The reaction Mo(PhEt)2 → MoC8H10(H)* + C8H10* (addition of the surface's O-H to its PhEt ligand and its Mo, with what it took from the surface in brackets, in which further bonds part too; Mo(PhEt)2 = bis(ethylbenzene)molybdenum) on TiN(111) + 1 ML O (next-layer N sites) + 1/3 ML H (on O) (cell footprint 1.62 nm²) was studied in optB88-vdW//r2SCAN+rVV10 (remark: not checked against measurements), where its reaction energy from the separated reactants to the adsorbed products, with the surface annealed equals -1.73 eV.

Within r2SCAN+rVV10, the reaction O-H* + MoCl5 → O-MoCl4* + HCl at a full inhibitor layer of trimethoxy(propyl)silane (bound by Si(nPr)(OMe)3 + H* → SiC5H13O2* + CH4O; 2.5 per nm²) on amorphous HfO2 with 6.7 OH per nm² (1.19 nm² cell) (remark: not checked against measurements; one patch of a glass that a learned potential made; other bonds change too) is found to have a reaction energy including product desorption, relative to the separated reactants of 1.15 eV.

Within r2SCAN+rVV10, the reaction [C2H6N]* + Ru(EtCp)2 → EtCp* + [C2H6N]Ru(EtCp) (Ru(EtCp)2 = bis(ethylcyclopentadienyl)ruthenium) at a full inhibitor layer of (dimethylamino)trimethylsilane (bound by SiMe3(NMe2) → SiC3H9* + C2H6N*; 1.1 per nm²) on Ru(0001), with a quarter layer of O in hcp hollows (2×2) (1.76 nm² cell) (remark: not checked against measurements; a structure isn't fully relaxed) is found to have a reaction energy including product desorption, relative to the separated reactants of 2.97 eV.

The reaction Mo(PhEt)2 → Mo(PhEt)* + PhEt* (Mo(PhEt)2 = bis(ethylbenzene)molybdenum) on pristine Cu(111) (cell footprint 1.48 nm²) was studied in optB88-vdW//r2SCAN+rVV10 (remark: not checked against measurements; a structure isn't fully relaxed), where its reaction energy from the separated reactants to the adsorbed products equals -1.43 eV.